Calculated properties

orthorhombic iron(II) oxide [No. 63] by DFT-r2SCAN -> net magnetic moment 0.00 μB/atom
rhombohedral Y2RuCo3 [No. 166], on the lattice of Sc2RuCo3 by DFT-r2SCAN -> net magnetic moment 0.65 μB/atom
cubic CrIr3 [No. 221], +3% uniaxial strain along [111], other dimensions held by DFT-r2SCAN -> net magnetic moment 0.34 μB/atom
monoclinic Mg5VO6 [No. 12] by vdW-DF2 -> net magnetic moment 0.25 μB/atom
alpha-Sr2VO4, +1% biaxial strain in the (001) plane by DFT-PBEsol -> net magnetic moment 0.12 μB/atom
Ba2Li2CoO2Se2 [I4/mmm] by DFT-r2SCAN (remark: doubtful: the cell isn't fully relaxed) -> net magnetic moment 0.32 μB/atom
orthorhombic VPt5 [No. 65], on the lattice of TiPt5 by MS-B86bl -> net magnetic moment 0.19 μB/atom
tetragonal NaAlVO4 [No. 82] by DFT-PBEsol -> net magnetic moment 0.14 μB/atom
tetragonal LaCoGe [No. 129] by BEEF-vdW -> net magnetic moment 0.23 μB/atom
monoclinic Mg2V2I3Br5 [No. 8] by r²SCAN+D3(BJ) (remark: not the ground state) -> net magnetic moment 0.50 μB/atom
orthorhombic FeGa [No. 63] by WC (remark: not the ground state) -> net magnetic moment 0.95 μB/atom
cubic Ba2RuZnO6 [No. 225], +2% uniaxial strain along [111] by v2-sregTM (remark: not the ground state) -> net magnetic moment 0.20 μB/atom
hexagonal Pd2Co3In3 [No. 189] by DFT-r2SCAN -> net magnetic moment 0.64 μB/atom
orthorhombic CdMnTe2 [No. 25] by HISS (remark: not the ground state) -> net magnetic moment 1.25 μB/atom
tetragonal VCo3Al2 [No. 123], +2.4% uniaxial strain along [001], other dimensions held by HISS -> net magnetic moment 0.61 μB/atom
monoclinic Zn5NiO6 [No. 12], +4.5% shear strain between [100] and [010] by DFT-HSE06 -> net magnetic moment 0.17 μB/atom
tetragonal ScZrCuZn [No. 99] by WC (remark: doubtful: a missing or small moment may come from starting with too little spin, or none) -> net magnetic moment 0.00 μB/atom
rhombohedral Gd2N [No. 166] by PBEsol+U -> net magnetic moment 5.02 μB/atom
monoclinic Cu2NiSiS3Te [No. 8] by HISS -> net magnetic moment 0.25 μB/atom
tetragonal ScTiInAl [No. 139], on the lattice of ZrScInAl by DFT-PBEsol -> net magnetic moment 0.33 μB/atom
TaTi2N3 [P63mc], on the lattice of TaW2N3 by DFT-PBEsol -> net magnetic moment 0.15 μB/atom
tetragonal ScCo2Ag [No. 123] by DFT (LDA) -> net magnetic moment 0.43 μB/atom
L10 MnPd [No. 123], +1% biaxial strain in the (001) plane by DFT-PBEsol -> net magnetic moment 0.00 μB/atom
rhombohedral Na3VH6 [No. 148], on the lattice of Na3CrH6 by revTPSS -> net magnetic moment 0.20 μB/atom
orthorhombic VCrPt4 [No. 47] by v2-sregTM -> net magnetic moment 0.28 μB/atom
orthorhombic nickel(II) oxide [No. 63] by DFT-r2SCAN -> net magnetic moment 0.00 μB/atom
Ca2VO3 [Immm], +1.6% uniaxial strain along [010] by HISS -> net magnetic moment 0.00 μB/atom
cubic Ti2PdAu [No. 225], on the lattice of Sc2PdAu by rSCAN -> net magnetic moment 0.66 μB/atom
tetragonal manganese mononitride, +1.5% uniaxial strain along [110] by EV93 -> net magnetic moment 0.00 μB/atom
MnFePtGa [F-43m] by DFT-r2SCAN -> net magnetic moment 1.54 μB/atom
tetragonal TiVPd8 [No. 83] by DFT-HSE06 -> net magnetic moment 0.31 μB/atom
orthorhombic Ni3IrCo4 [No. 21] by HISS (remark: doubtful: the cell isn't fully relaxed) -> net magnetic moment 1.49 μB/atom